According to diffusion Monte Carlo on cohesion (with LDA's fixed nodes), triclinic P$_4$O$_7$Se (P$\bar{1}$) has a cohesive energy by diffusion Monte Carlo of 4.59 eV per atom. At the diffusion Monte Carlo on cohesion (with LDA's fixed nodes) level, tetragonal tricalcium aluminate (I4/mmm) shows a cohesive energy by diffusion Monte Carlo of 5.91 eV per atom. At the diffusion Monte Carlo on cohesion (with LDA's fixed nodes) level, β-Zr$_2$N$_2$S shows a cohesive energy by diffusion Monte Carlo of 6.94 eV per atom. According to diffusion Monte Carlo on cohesion (with LDA's fixed nodes), beta-silicon nitride (P6$_3$/m) has a cohesive energy by diffusion Monte Carlo of 6.07 eV per atom. In experiments on Si3N4 (hexagonal), the cohesive energy is 5.93 eV per atom (atomization energy from thermochemical data at 298 K). At the diffusion Monte Carlo on cohesion (with LDA's fixed nodes) level, monoclinic BaSb$_2$Se$_4$ (P2$_1$/c) shows a cohesive energy by diffusion Monte Carlo of 3.39 eV per atom. At the diffusion Monte Carlo on cohesion (with LDA's fixed nodes) level, cubic boron arsenide (F$\bar{4}$3m) shows a cohesive energy by diffusion Monte Carlo of 4.64 eV per atom. At the diffusion Monte Carlo on cohesion (with LDA's fixed nodes) level, trigonal calcium hydrosulfide (P$\bar{3}$m1) shows a cohesive energy by diffusion Monte Carlo of 3.55 eV per atom. According to diffusion Monte Carlo on cohesion (with LDA's fixed nodes), monoclinic Cs$_2$Ca$_2$TeO$_6$ (C2/m) has a cohesive energy by diffusion Monte Carlo of 4.25 eV per atom. At the diffusion Monte Carlo on cohesion (with LDA's fixed nodes) level, Na3Ca3AlAs4 (P63mc) shows a cohesive energy by diffusion Monte Carlo of 3.19 eV per atom. According to diffusion Monte Carlo on cohesion (with LDA's fixed nodes), monoclinic strontium selenite (P2$_1$/m) has a cohesive energy by diffusion Monte Carlo of 4.54 eV per atom. At the diffusion Monte Carlo on cohesion (with LDA's fixed nodes) level, Ca4N2S (Cmcm) shows a cohesive energy by diffusion Monte Carlo of 4.18 eV per atom. According to diffusion Monte Carlo on cohesion (with LDA's fixed nodes), tetragonal lithium pyrosilicate (P$\bar{4}$2$_1$m) has a cohesive energy by diffusion Monte Carlo of 5.22 eV per atom. At the diffusion Monte Carlo on cohesion (with LDA's fixed nodes) level, monoclinic K$_2$CaP$_2$O$_6$ (C2/m) shows a cohesive energy by diffusion Monte Carlo of 5.14 eV per atom. At the diffusion Monte Carlo on cohesion (with LDA's fixed nodes) level, trigonal MgBe$_2$P$_2$ (P$\bar{3}$m1) shows a cohesive energy by diffusion Monte Carlo of 3.54 eV per atom. According to diffusion Monte Carlo on cohesion (with LDA's fixed nodes), tetragonal SrSc$_2$F$_8$ (I$\bar{4}$2m) has a cohesive energy by diffusion Monte Carlo of 5.77 eV per atom. At the diffusion Monte Carlo on cohesion (with LDA's fixed nodes) level, BaSrF4 (I41/amd) shows a cohesive energy by diffusion Monte Carlo of 5.28 eV per atom. At the diffusion Monte Carlo on cohesion (with LDA's fixed nodes) level, BaSrMgSi2O7 (P21) shows a cohesive energy by diffusion Monte Carlo of 6.116 eV per atom. At the diffusion Monte Carlo on cohesion (with LDA's fixed nodes) level, Na6MgCl8 (Fm-3m) shows a cohesive energy by diffusion Monte Carlo of 3.42 eV per atom. At the diffusion Monte Carlo on cohesion (with LDA's fixed nodes) level, orthorhombic silicon diselenide shows a cohesive energy by diffusion Monte Carlo of 3.79 eV per atom. Measurements on SiSe2 (phase not stated) find a cohesive energy of 3.61 eV per atom (heats of formation). At the diffusion Monte Carlo on cohesion (with LDA's fixed nodes) level, ScF3 (Pm-3m) shows a cohesive energy by diffusion Monte Carlo of 5.92 eV per atom. Experimentally, it has a cohesive energy of 5.86 eV per atom (heats of formation). According to diffusion Monte Carlo on cohesion (with LDA's fixed nodes), orthorhombic Na$_2$SiP$_2$ (Ibam) has a cohesive energy by diffusion Monte Carlo of 3.21 eV per atom. According to diffusion Monte Carlo on cohesion (with LDA's fixed nodes), Ba2AsCl (R-3m) has a cohesive energy by diffusion Monte Carlo of 4.02 eV per atom. At the diffusion Monte Carlo on cohesion (with LDA's fixed nodes) level, monoclinic BaB$_2$S$_4$ (Cc) shows a cohesive energy by diffusion Monte Carlo of 4.861 eV per atom. According to diffusion Monte Carlo on cohesion (with LDA's fixed nodes), Ba4Si3Br2 (P21/c) has a cohesive energy by diffusion Monte Carlo of 3.907 eV per atom. According to diffusion Monte Carlo on cohesion (with LDA's fixed nodes), Mg(NH3)2Cl2 (Imma) has a cohesive energy by diffusion Monte Carlo of 3.49 eV per atom. At the diffusion Monte Carlo on cohesion (with LDA's fixed nodes) level, tetragonal aluminum thiophosphate (P$\bar{4}$2c) shows a cohesive energy by diffusion Monte Carlo of 3.82 eV per atom. At the diffusion Monte Carlo on cohesion (with LDA's fixed nodes) level, orthorhombic lithium metasilicate (Cmc2$_1$) shows a cohesive energy by diffusion Monte Carlo of 5.47 eV per atom. According to diffusion Monte Carlo on cohesion (with LDA's fixed nodes), monoclinic CsSrPO$_4$ (P2$_1$/m) has a cohesive energy by diffusion Monte Carlo of 5.26 eV per atom. According to diffusion Monte Carlo on cohesion (with LDA's fixed nodes), triclinic Ba$_2$P$_2$TeO$_9$ (P$\bar{1}$) has a cohesive energy by diffusion Monte Carlo of 5.23 eV per atom. According to diffusion Monte Carlo on cohesion (with LDA's fixed nodes), tetragonal BaBe$_2$N$_2$ (I4/mcm) has a cohesive energy by diffusion Monte Carlo of 4.77 eV per atom. According to diffusion Monte Carlo on cohesion (with LDA's fixed nodes), monoclinic CsCO$_2$F (P2$_1$/m) has a cohesive energy by diffusion Monte Carlo of 4.88 eV per atom. According to diffusion Monte Carlo on cohesion (with LDA's fixed nodes), monoclinic B$_8$O (Cm) has a cohesive energy by diffusion Monte Carlo of 6.24 eV per atom.